* trigonal Pt5Cu7 (space group P3m1): PET-OMat-S (machine-learned potential) heat of formation -0.11 eV per atom